{"compound": "Ca4Al3CrSiBO14", "space_group": "P1", "method": "r²SCAN+U", "cell volume per atom [Å^3/atom]": 12.1}
{"compound": "AgAl2LaSi", "space_group": "I4mm", "method": "r2SCAN", "per-atom electron population of the occupied Al(3p) states": 2.1, "aluminum 3p band centre (filled states only, Fermi level at zero) [eV]": -3.70, "per-atom electron population of the occupied Si(3p) states": 2.9, "silicon 3p band centre (filled states only, Fermi level at zero) [eV]": -3.48}
{"compound": "AcF8Sb", "space_group": "P21/m", "method": "r2SCAN", "ΔE(VB1–VB2) [eV]": 0.00}
{"compound": "AcH2NO5", "space_group": "P21", "method": "r²SCAN+rVV10", "conduction-band effective mass [m_e]": 7.20}